* HfNbV2O8 [C2/m], +2.4% biaxial strain in the (100) plane, other dimensions held: PBE magnetic moment 0.25 μ_B/atom
* ilmenite-type magnesium metastannate, at 2.5 GPa: GLLB-SC electron effective mass 0.38 mₑ